Computed values

| compound | symmetry | theory | volume [Å³ per atom] |
|---|---|---|---|
| Hf5W | Cmmm, #65 | DFT (r2SCAN) | 21.1 |